formula & case & theory & remark & result \\
\hline
gas-phase reaction Al(CH3CH(CH3)O)(CH3)2 → Al(CH3CH(CH3)O)(CH3) + CH3 & - & ωB97M-V//PBE0-D3(BJ) & not checked against measurements & reaction enthalpy at 298 K 356.7 kJ/mol \\
the gas-phase reaction Nb(OMe)5 → NbH(OMe)4 + HCHO & - & CCSD(T)//PBE0-D3(BJ) & not checked against measurements & reaction enthalpy at 298 K 203.9 kJ/mol \\
the gas-phase oxidative addition IrH(CO)3 + NH3 → IrH2(NH2)(CO)3 & - & ωB97M-V//ωB97X-D3(BJ) & this method missed its lab check on transition metals' reaction enthalpies & reaction enthalpy at 298 K 17.0 kJ/mol; Gibbs energy of reaction at 100 °C and 1 bar 70.6 kJ/mol; Gibbs energy of reaction at 200 °C and 1 bar 85.2 kJ/mol; Gibbs energy of reaction at 300 °C and 1 bar 99.6 kJ/mol; Gibbs energy of reaction at 400 °C and 1 bar 114.0 kJ/mol \\
the gas-phase reaction Hf(MeCp)2(CH3)2 + B(OH)(OSiH3)2 → Hf(OB(OSiH3)2)(MeCp)(CH3)2 + MeCpH & second reactant: a molecular model of boron's hydroxyl; surface modeled: silica; MeCpH: 1-methylcyclopentadiene & r²SCAN-D4//ωB97X-D3(BJ) & not checked against measurements & reaction enthalpy at 298 K -3.0 kJ/mol \\
the gas-phase reaction SiI(CH3)3 → Si(CH3)3 + I & - & ωB97M(2)//PBE0-D3(BJ) & not checked against measurements & reaction enthalpy at 298 K 345.3 kJ/mol \\
gas-phase reaction Ga(OtBu)3 + H2O → Ga(OH)(OtBu)2 + tBuOH & - & ωB97M-V//PBE0-D3(BJ) & not checked against measurements & reaction enthalpy at 298 K 6.2 kJ/mol; Gibbs energy of reaction at 298 K and 1 bar -8 kJ/mol; Gibbs energy of reaction at 500 K and 1 bar -19 kJ/mol; Gibbs energy of reaction at 700 K and 1 bar -31 kJ/mol \\
gas-phase reaction Al(CH3)2Br → Al(CH3)Br + CH3 & - & RPBE//PBE0-D3(BJ) & not checked against measurements & reaction enthalpy at 298 K 302.8 kJ/mol \\
the gas-phase reaction HfI4 + Si(NH2)4 → Hf(NHSi(NH2)3)I3 + HI & second reactant: a molecular model of an amino group; surface modeled: silicon nitride & PW6B95-D3(BJ)//ωB97X-D3(BJ) & not checked against measurements; the pair has a much lower bound form, so the molecule may stay on the site instead; the new group bends back onto the metal, which a surface may not allow & reaction enthalpy at 298 K -20.7 kJ/mol \\